K1 Te1 [Pbam], -1.6% biaxial strain in the (001) plane
functional: DFT (r2SCAN)
longest distance from Te to its first shell of neighbours: 2.854 Å
strain normal to the (001) plane: 0.728 %

BeZn4Se2Te3 [Cm], at 3 GPa
functional: DFT (r2SCAN)
longest distance from Te to its first shell of neighbours: 2.608 Å
change in volume: -4.650 %

alpha-As₂Te₃, -1% biaxial strain in the (001) plane
functional: HSE06+D3
longest distance from Te to its first shell of neighbours: 3.270 Å
strain normal to the (001) plane: 0.674 %

Hg1 Se1 Te4 Zn4 [Cm], +0.75% biaxial strain in the (001) plane
functional: hybrid DFT (HSE06)
longest distance from Te to its first shell of neighbours: 2.827 Å
strain normal to the (001) plane: -0.795 %

Mn1 Te1 [Cmc2₁], -1.2% biaxial strain in the (100) plane
functional: DFT (PBEsol)
longest distance from Te to its first shell of neighbours: 2.658 Å
strain normal to the (100) plane: 1.420 %

S1 Se1 Te2 Zn4 [Cm], -3% uniaxial strain along [010]
functional: hybrid DFT (HSE06)
longest distance from Te to its first shell of neighbours: 2.661 Å
mean transverse strain: 0.813 %

Ag1 In1 O8 Te2 [C2/m]
functional: hybrid DFT (HSE06)
longest distance from Te to its first shell of neighbours: 1.822 Å

ordered NiTe₀.₂₅S₀.₇₅ [Pm], -0.75% uniaxial strain along [100]
functional: r2SCAN+rVV10
longest distance from Te to its first shell of neighbours: 2.602 Å
mean transverse strain: 0.194 %

ordered CaSe₀.₂₅Te₀.₇₅ [Cmmm], +3% uniaxial strain along [010]
functional: DFT (r2SCAN)
longest distance from Te to its first shell of neighbours: 3.293 Å
mean transverse strain: -0.417 %

In1 S1 Si1 Te2 [C2], at 0.5 GPa
functional: r2SCAN+D3(BJ)
longest distance from Te to its first shell of neighbours: 2.509 Å
change in volume: -2.010 %

Au1 Cs1 Mg1 Te2 [Cmme]
functional: hybrid DFT (HSE06)
longest distance from Te to its first shell of neighbours: 2.830 Å

Na1 Se1 Te1 Y1 [I2₁2₁2₁], -1.6% biaxial strain in the (001) plane
functional: DFT (r2SCAN)
longest distance from Te to its first shell of neighbours: 3.116 Å
strain normal to the (001) plane: 5.913 %

S2 Se3 Te1 Zn6 [P1], -1.5% uniaxial strain along [001]
functional: DFT (r2SCAN)
longest distance from Te to its first shell of neighbours: 2.596 Å
mean transverse strain: 0.441 %

S2 Se1 Te1 Zn4 [Pm], +0.8% uniaxial strain along [100]
functional: DFT (r2SCAN)
longest distance from Te to its first shell of neighbours: 2.623 Å
mean transverse strain: -0.186 %

Al1 Cs2 Sc1 Te4 [C2], +3% biaxial strain in the (001) plane
functional: DFT (r2SCAN)
longest distance from Te to its first shell of neighbours: 2.777 Å
strain normal to the (001) plane: -0.949 %

Sn1 Te1 [Pnma], -3% biaxial strain in the (100) plane
functional: r2SCAN+rVV10
longest distance from Te to its first shell of neighbours: 2.973 Å
strain normal to the (100) plane: 0.923 %

Cs2Cd2SnTe4 [C2/m], -1% uniaxial strain along [100]
functional: DFT (r2SCAN)
longest distance from Te to its first shell of neighbours: 3.306 Å
mean transverse strain: 0.213 %

O3 Pd1 Te1 [P2₁/m], -0.5% biaxial strain in the (001) plane
functional: r2SCAN+rVV10
longest distance from Te to its first shell of neighbours: 1.962 Å
strain normal to the (001) plane: 0.418 %

In4 S2 Se1 Te3 [P1], +1% biaxial strain in the (010) plane
functional: hybrid DFT (HSE06)
longest distance from Te to its first shell of neighbours: 2.852 Å
strain normal to the (010) plane: -0.703 %

Cd1 Mg2 Te4 Zn1 [Cm], +1.5% uniaxial strain along [010]
functional: DFT (r2SCAN)
longest distance from Te to its first shell of neighbours: 2.840 Å
mean transverse strain: -0.483 %

Cd1 Se3 Te1 Zn3 [Cm], +3% uniaxial strain along [001]
functional: hybrid DFT (HSE06)
longest distance from Te to its first shell of neighbours: 2.753 Å
mean transverse strain: -0.866 %

Ca1 O8 Te1 Zr2 [Cmmm], +3% biaxial strain in the (001) plane
functional: hybrid DFT (HSE06)
longest distance from Te to its first shell of neighbours: 2.002 Å
strain normal to the (001) plane: -1.721 %

Cd1 Hg1 Se1 Te3 Zn2 [Cm], -1% biaxial strain in the (001) plane
functional: hybrid DFT (HSE06)
longest distance from Te to its first shell of neighbours: 2.816 Å
strain normal to the (001) plane: 1.187 %

Be1 Se1 Te1 Zn1 [Pmm2], +3.6% uniaxial strain along [001]
functional: DFT (r2SCAN)
longest distance from Te to its first shell of neighbours: 2.611 Å
mean transverse strain: -1.134 %

Ni2 Te1 [Cmcm], +1% biaxial strain in the (010) plane
functional: r2SCAN+rVV10
longest distance from Te to its first shell of neighbours: 2.479 Å
strain normal to the (010) plane: -1.140 %

O1 Se3 Te1 [P1], -2% biaxial strain in the (010) plane
functional: hybrid DFT (HSE06)
longest distance from Te to its first shell of neighbours: 2.618 Å

S1 Te1 Tl1 [P1], +1.5% biaxial strain in the (001) plane
functional: DFT (r2SCAN)
longest distance from Te to its first shell of neighbours: 3.217 Å
strain normal to the (001) plane: -1.560 %

Mg5 S3 Se1 Te1 [Imm2]
functional: DFT (r2SCAN)
longest distance from Te to its first shell of neighbours: 2.736 Å

Li2CdSiSe2STe [Cm], +2.4% biaxial strain in the (001) plane
functional: DFT (r2SCAN)
longest distance from Te to its first shell of neighbours: 2.861 Å
strain normal to the (001) plane: -3.031 %

Mg1 S3 Te2 Zn4 [Imm2]
functional: DFT (r2SCAN)
longest distance from Te to its first shell of neighbours: 2.730 Å

ordered HfS₁.₂₅Te₀.₇₅ [Pm], +0.8% uniaxial strain along [100]
functional: r2SCAN+D3(BJ)
longest distance from Te to its first shell of neighbours: 2.899 Å
mean transverse strain: -0.141 %

Pb5 Sr1 Te6 [C2/m], at 4.5 GPa
functional: DFT (r2SCAN)
longest distance from Te to its first shell of neighbours: 3.219 Å
change in volume: -8.653 %